Computed values

Crystal; Space group; System; Theory; Remark; Maximum zone-center phonon frequency (no LO-TO splitting) [cm-1]
Ti₂GaS; #160; -; SevenNet-l3i5 (machine-learned potential); without LO-TO splitting; 372
SnSeS₄; #10; -; r²SCAN+rVV10; without LO-TO splitting; 352
Cu2HgTiSSe3; Cm; +3% shear strain between [001] and [010]; DFT (PBEsol); without LO-TO splitting; 393
CaY2SbN; P4/mmm; -; DFT (PBEsol); without LO-TO splitting; 408